Calculated properties

formula; space group; system; theory; remark; result
alpha-quartz SiO2; -; substitutional Os on the Si site, total magnetic moment 2 μB for q = 0 and 3 μB for q = -1, metastable configuration at q = 0; r2SCAN meta-GGA; such energies were too low in their lab check; "vertical emission energy if radiative (electron capture at charge 0) 1.34 eV; vertical photoionization energy (electron release from charge -1) 4.10 eV; vertical emission energy if radiative (hole capture at charge -1) 2.51 eV; vertical photoionization energy (hole release from charge 0) 5.27 eV"
β-Ga2O3; C2/m; vacancy of O next to a vacancy of O, on the O site with 3 Ga neighbours at a mean 1.91 Å and the O site with 3 Ga neighbours at a mean 1.87 Å, net spin 1 μB at charge +3 and 0 μB at charge +2, in a metastable form at charge +3; r2SCAN meta-GGA; "one charge is never the lowest (negative U); the pair isn't bound at some charges; one charge would lose its carrier to a band; such energies were too low in their lab check"; vertical emission energy if radiative (electron capture at charge +3) 1.65 eV
monoclinic HfO2; -; defect pair of substitutional La on the Hf site and a H interstitial defect, M_tot = 0 μ_B at q = 0, M_tot = 1 μ_B at q = -1; r2SCAN meta-GGA; "one charge is never the lowest (negative U); one charge would lose its carrier to a band; the host also self-traps holes; such energies were too low in their lab check"; vertical emission energy if radiative (hole capture at charge -1) 3.92 eV
Si; -; Mn interstitial defect, M_tot = 5 μ_B at q = +2, M_tot = 4 μ_B at q = +1; DD-r2SCAN; such values missed their lab check; "vertical emission energy if radiative (electron capture at charge +2) 0.77 eV; vertical photoionization energy (electron release from charge +1) 0.92 eV; vertical emission energy if radiative (hole capture at charge +1) 0.23 eV; vertical photoionization energy (hole release from charge +2) 0.38 eV"